YFe2GaC (space group Cmcm), (112) surface; r²SCAN; ΔE_H* (r2SCAN) -1.022 eV; CO adsorption energy (r2SCAN) -2.35 eV; atomic hydrogen adsorption energy minus CO adsorption energy from the r²SCAN meta-GGA 1.33 eV